r2SCAN predicts that a (0001)-oriented Al3 Zn2 surface (P-3m1) (11.5-Å-thick slab) has a density of electronic states g(E) within roughly 0.2 eV on either side of the Fermi level of 0.421 states/eV per atom.

SCAN+rVV10 gives Ge5 Se3 Sn1 Te3 (Cm) (remark: doubtful: it includes the strain energy of another functional's geometry) a formation energy per atom of -0.13 eV per atom.

HSE06 gives a (001)-oriented film of As2 Ba1 Ir1 (roughly 11 angstroms thick, using the ordered phase's crystallographic axes, outermost iridium atoms replaced by ruthenium) a WF of 3.38 eV.

HISS gives the (11-20) surface of Lu2Te3 (R-3) (14.6 Å film) an ionisation energy of 6.39 eV.

r²SCAN+rVV10 predicts that neutral antisite iridium on the cobalt sublattice (site 1 of 3) in Co3 Ir3 Mo2 (Pm) (pure-element reservoirs, 32-atom supercell) (remark: doubtful: it includes the strain energy of another functional's geometry) has an E_f of -0.58 eV.

mBEEF gives a (11-20)-oriented Ca1 Ga1 Pd1 Zn1 surface (R3m) (4.3-Å-thick slab) (remark: doubtful) a density of electronic states g(E) within roughly 0.2 eV on either side of the Fermi level of 0.661 states/eV per atom.

r2SCAN predicts that a chlorine-on-sulfur substitution (site 3 of 3) in a sheet of ordered PtS1.5Se0.5 (1 in every 18 substituted) has an energy of substitution of 0.76 eV.

PBEsol predicts that Mg2 Sn2 Sr1 (Cmme) has a density of electronic states g(E) within roughly 0.4 eV on either side of the Fermi level of 0.217 states/eV per atom.

PBEsol predicts that B1 Mo1 (Pnma) has a formation energy per atom of -0.53 eV per atom. Experiment gives B1 Mo1 (phase not stated) a formation enthalpy of -21 kcal/mol, or -0.455 eV/atom (298 K).

r²SCAN+SOC gives a (11-20)-oriented Ba1 Cu2 Rh1 surface (R-3m) (6.4-Å-thick slab) a WF of 3.19 eV.

r2SCAN gives a (001)-oriented Al4 Ni1 Si2 Y2 surface (I4/mmm) (9.5-Å-thick slab) a mean nearest-neighbour (NN) spacing of 2.608 Å, a film thickness measured between the outermost atomic centers of 6.928 Å and a shortest interatomic distance d_min of 2.426 Å.

r2SCAN gives Au1 Ba1 Ge1 In2 (I4mm) a formation energy per atom of -0.60 eV per atom.

r2SCAN gives a (11-20)-oriented ordered In0.75Ga0.25P0.25Sb0.75 surface (R3m) (8.8-Å-thick slab) a surface energy of 0.44 J m⁻².

vdW-DF3-opt2 gives the neutral germanium vacancy (4-fold site) in ordered LaRh2Ge1.5Si0.5 (P-4m2) (pure-element reservoirs, 40-atom supercell) (remark: doubtful: it includes the strain energy of another functional's geometry) an E_f of 1.59 eV.

GAM gives Ag12 Sb3 Sn1 (Fmm2) (remark: doubtful: it includes the strain energy of another functional's geometry) a mixing enthalpy with respect to Pmmn Ag3Sn and Pmmn Ag3Sb of -0.076 meV per atom.

SOGGA gives an iron-on-titanium substitution in Pt1 Ti3 (Pm-3n) (1 in every 24 substituted) (remark: doubtful: it includes the strain energy of another functional's geometry) an energy of substitution of 0.07 eV.